Calculated properties

Sc$_{3}$PO$_{2}$ (C2/c, no. 15) by r2SCAN => D(E) averaged from about 0.4 eV below to about 0.4 eV above E$_{F}$ 0.391 states/eV per atom
ordered Mn$_{2}$Pd$_{4}$Mg$_{0.5}$Zn$_{0.5}$Bi (C2/m, no. 12) by PBEsol => D(E) averaged from about 0.4 eV below to about 0.4 eV above E$_{F}$ 0.440 states/eV per atom, degree of spin polarisation around E$_{F}$ -12.79 %, isotropic shear modulus μ (Hill approximation) 25.92 GPa, E$_{VRH}$ 72.83 GPa, highest spin moment of any atom 3.956 Bohr magnetons, Poisson's ratio (Voigt–Reuss–Hill average) 0.405
HfTi2Te6 (P-31m), P-31m order with 33% unlike pairs by rev-vdW-DF2 => D(E) averaged from about 0.4 eV below to about 0.4 eV above E$_{F}$ 0.499 states/eV per atom, E − E(P$\bar{3}$1m order, 67% unlike pairs) -0.526 meV per atom
WHfN$_{2}$ (P$\bar{6}$, no. 174), ε$_{biax}$ = -1.6% in the (10$\bar{1}$0) plane by PBEsol => D(E) averaged from about 0.4 eV below to about 0.4 eV above E$_{F}$ 0.153 states/eV per atom, ΔE vs. the undeformed cell 11.43 meV per atom, mean in-plane stress (negative in compression) -10.13 GPa
MgY2Zn2Cd2 (P-1), P-1 order with 43% unlike pairs by r2SCAN+SOC => D(E) averaged from about 0.4 eV below to about 0.4 eV above E$_{F}$ 0.562 states/eV per atom
CuPbAsS$_{4}$ (I$\bar{4}$, no. 82), I$\bar{4}$ ordered phase, 33% dissimilar pairs by r2SCAN => D(E) averaged from about 0.4 eV below to about 0.4 eV above E$_{F}$ 0.465 states/eV per atom, E − E(I$\bar{4}$ order, 100% unlike pairs) 101.0 meV per atom
PdHf$_{3}$Si$_{3}$ (C2/m, no. 12) by r2SCAN => D(E) averaged from about 0.4 eV below to about 0.4 eV above E$_{F}$ 0.384 states/eV per atom
ScSrS$_{2}$ (Imma, no. 74), C2/m configuration by AM05 => D(E) averaged from about 0.4 eV below to about 0.4 eV above E$_{F}$ 0.446 states/eV per atom
Mo$_{2}$TiSi$_{3}$C$_{6}$ (P3m1, no. 156) by LDA (remark: doubtful: the average over energy may be far from the value at the Fermi level itself, and can even change the other way) => D(E) averaged from about 0.4 eV below to about 0.4 eV above E$_{F}$ 0.408 states/eV per atom
Bi$_{2}$Hf$_{3}$Sb (Cmcm, no. 63) by vdW-DF3-opt1 => D(E) averaged from about 0.4 eV below to about 0.4 eV above E$_{F}$ 0.531 states/eV per atom
Ta$_{5}$S$_{8}$ (C2/m, no. 12) by rev-vdW-DF2 => D(E) averaged from about 0.4 eV below to about 0.4 eV above E$_{F}$ 0.357 states/eV per atom
Zr2TiPtSe8 (P2/m), at 2 GPa by vdW-DF-cx (remark: doubtful: the average over energy may be far from the value at the Fermi level itself, and can even change the other way) => D(E) averaged from about 0.4 eV below to about 0.4 eV above E$_{F}$ 0.249 states/eV per atom